According to r2SCAN+rVV10, SiI4 on Ru(0001) with one hcp-hollow O per four surface Ru atoms in a (2×2) arrangement (0.99 intact molecules per nm²) (remark: at best metastable, as a reacted form is lower in r2SCAN+rVV10) has a shortest I-Ru bond length between adsorbate and surface of 2.76 angstrom, a shortest Si-O bond length between adsorbate and surface of 1.68 angstrom and a maximum change in I–Si bond length upon adsorption of 0.260 angstrom.